Within B2GP-PLYP-D3(BJ)//ωB97X-D3(BJ), the gas-phase dissociation S(NHMe)(NEtMe) → S(NEtMe) + NHMe (remark: not checked against measurements) is found to have a BDE at 0 K of 2.16 eV.
Within B2GP-PLYP-D3(BJ)//ωB97X-D3(BJ), the gas-phase dissociation Mn(NH2)(CO)3 → Mn(CO)3 + NH2 (remark: not checked against measurements; the double hybrid and the other functionals disagree; spin-contaminated) is found to have a BDE at 0 K of 4.28 eV.
Within B2GP-PLYP-D3(BJ)//ωB97X-D3(BJ), the gas-phase dissociation Ni(CO)3(NCMe) → Ni(CO)2(NCMe) + CO (NCMe: acetonitrile) (remark: not checked against measurements) is found to have a BDE at 0 K of 1.73 eV.
the gas-phase dissociation GeH3(NEt2) → GeH3 + NEt2 was studied in CCSD(T)//ωB97X-D3(BJ) (remark: not checked against measurements), where its BDE at 0 K equals 3.04 eV.
the gas-phase dissociation Zr(OMe)3(OSiMe3) → Zr(OMe)2(OSiMe3) + OCH3 was studied in B2GP-PLYP-D3(BJ)//ωB97X-D3(BJ) (remark: not checked against measurements), where its BDE at 0 K equals 4.96 eV.
the gas-phase dissociation Nb(O)Et3 → NbEt3 + O was studied in PBE0-D3(BJ)//ωB97X-D3(BJ) (remark: not checked against measurements), where its BDE at 0 K equals 7.62 eV.
the gas-phase dissociation Cu(acac)(PMe3) → Cu(PMe3) + acac (acac: acetylacetonato) was studied in ωB97M-V//ωB97X-D3(BJ) (remark: not checked against measurements), where its BDE at 0 K equals 4.36 eV.
the gas-phase dissociation LaCl2(OSiMe3) → LaCl2 + OSiMe3 was studied in B2GP-PLYP-D3(BJ)//ωB97X-D3(BJ) (remark: not checked against measurements), where its BDE at 0 K equals 5.78 eV.
Within PBE0-D3(BJ)//ωB97X-D3(BJ), the gas-phase dissociation Si(OMe)3(dmae) → Si(OMe)3 + dmae (dmae: 2-dimethylaminoethoxo) (remark: not checked against measurements) is found to have a BDE at 0 K of 4.96 eV.